r2SCAN+rVV10 predicts that one Cr atom on free-standing monolayer 1H-WS2 with two S vacancies, one in each face and as close as they can be (remark: not checked against measurements; assumes that the spin changes freely) has a cross-layer diffusion barrier starting at the landing site of 3.71 eV.
r2SCAN+rVV10 gives the etch step (*Ge)2(*GeH)Si(OH) + HBr(g) → (*Ge)2(*GeH)SiBr + H2O(g) (HBr replacing OH) on Si₀.₅Ge₀.₅(100) with each Si–Ge dimer capped by OH at Si and H at Ge, alternating sides along the row (site: Si, initial bonds: O 1.66 Å, Ge 2.39 Å, Ge 2.39 Å, Ge 2.46 Å, bond broken: 1.66 Å, cell area: 1.22 nm²) (remark: this method missed its lab check on barriers; one random arrangement of the alloy) an activation energy from the adsorbed state of 0.63 eV, a TS energy relative to isolated reactants of 0.19 eV and a ΔE‡_rev (adsorbed products → TS) of 0.90 eV.
HSE06 + Boltzmann transport with a constant mean free path gives orthorhombic LaSn (space group Cmcm) (r²SCAN geometry, c < a < b setting) (remark: the same calculation in r2SCAN missed its lab check; so anisotropic that a polycrystal's value can lie far from the mean) a low-field ordinary Hall constant at 295 K for a field applied along the a direction (positive if hole-like) of 0.760 ×10⁻¹⁰ m³/C, a 295 K ordinary Hall coeff. (low field, B along b, − for electrons, + for holes) of 3.88 ×10⁻¹⁰ m³/C, a 295 K low-field ordinary Hall coefficient (B along c, electrons negative, holes positive) of 5.47 ×10⁻¹⁰ m³/C and an ordinary ⟨RH⟩ (295 K, B → 0, orientation average) of 3.37 ×10⁻¹⁰ m³/C.
r2SCAN meta-GGA predicts that Al at the [12̄10](101̄1) STGB in hcp Ru (tilt axis [12̄10], boundary plane (101̄1)) (Ru-site substitution at the loosest site, GB area per solute 0.66 nm²) (remark: this method missed its lab check) has an energy change on moving the solute from a substitutional site in bulk Ru to the segregation site of -0.03 eV.
HSE06 on r2SCAN geometries gives a Ga atom (neighbours O at 1.81, 1.86, 1.89, 2.06 and 2.13 Å; nearest metal Ga at 2.78 Å; 2.4 Å from the defect) at interstitial H (charge +1; as a hydroxyl; nearest metals Ga at 2.4 Å, Ga at 2.4 Å, Ga at 2.9 Å, Ga at 3.1 Å and Ga at 3.7 Å) in amorphous Ga-Zn oxide (Ga:Zn = 1:1) (remark: such values missed their lab check; a learned potential made the glass) a ⁷¹Ga quadrupolar coupling constant C_Q of 21.5 MHz and an EFG tensor asymmetry of 0.24.
harmonic transition-state theory on r2SCAN+rVV10//rev-vdW-DF2 predicts that splitting of chemisorbed CH₃N(CH₃)CH₂CHN(CH₃)CH₃ into adsorbed CH₃N(CH₃)CH₂CHN(CH₂)CH₃ and a hydrogen adatom on Si-terminated NiSi₂(111) (remark: the same calculation in rev-vdW-DF2 missed its lab check on barriers) has a log10 of the forward rate coefficient in s⁻¹ at 200 °C of 2.6, a log10 of the forward rate coefficient in s⁻¹ at 300 °C of 4.4, a log10 of the forward rate coefficient in s⁻¹ at 400 °C of 5.7 and a log10(k_rev/s⁻¹) at 300 °C, per site at unit coverages of 4.5.
r2SCAN meta-GGA gives a Ga atom (bonded to 4 O; 2.64 Å from the defect) at an O vacancy (charge +2; the missing O was bonded to 1 Ga and 2 Zn; nearest metals Zn at 1.9 Å, Zn at 2.1 Å, Ga at 2.6 Å, Ga at 3.1 Å and Zn at 3.2 Å) in amorphous In-Ga-Zn-O (In:Ga:Zn = 1:1:2) (remark: such values missed their lab check; a learned potential made the glass) a ⁷¹Ga quadrupolar coupling constant C_Q of 19.6 MHz and an EFG tensor asymmetry of 0.49.
r2SCAN meta-GGA gives C at an interstitial site in beta-gallium oxide (spin magnetic moments of 0 and 1 μB in charge states +4 and +3, respectively) (remark: one charge is never the lowest (negative U); the host also self-traps holes; such barriers missed their lab check, and real ones can be far lower) a classical hole capture barrier at charge +3 from the configuration coordinate diagram of 0.02 eV.
RPBE + dilute-defect thermodynamics predicts that cubic NiAl (nickel monoaluminide) (space group Pm3̄m) (Ni excess of 0.2 at.%) (remark: the same calculation in r2SCAN missed its lab check on diffusion in compounds; a lower path may exist) has an effective activation energy for divacancy-mediated diffusion at 300 °C (formation + migration) of 2.94 eV and an apparent activation energy for interstitial-mediated diffusion at 300 °C, Al interstitial, formation plus migration of 5.63 eV.
ωB97M-V//ωB97X-D3(BJ) predicts that the gas-phase dissociation BEt → B + C2H5 (remark: not checked against measurements) has a bond strength (BDE, 0 K) of 3.83 eV.
HSE06 hybrid DFT predicts that V_O near the a-Al₂O₃/a-SiO₂ interface (site with 1 Al and 1 Si neighbors in amorphous SiO₂, 0.5 Å away from interface 1) (remark: one site in one model; this method missed its lab check) has an effective correlation energy U (negative for negative-U behavior), charge state +1 of -1.24 eV.
rev-vdW-DF2//r2SCAN+rVV10 predicts that the reaction Ru(tmm)(CO)3 → Ru(tmm)(CO)2* + CO (Ru(tmm)(CO)3 = tricarbonyl(trimethylenemethane)ruthenium) on amorphous SiO₂ with Si-bound CH₃ groups at an areal density of 4.1 nm⁻² (1.45 nm² periodic slab model) (remark: not checked against measurements; may include the release of crowding strain; one patch of a glass that a learned potential made; the slab may have a lower form) has a reaction energy with the products still adsorbed, referenced to the separated reactants of 1.00 eV, a ΔE, separated reactants → separated products of 1.21 eV and a desorption energy of the gaseous by-product of 0.21 eV.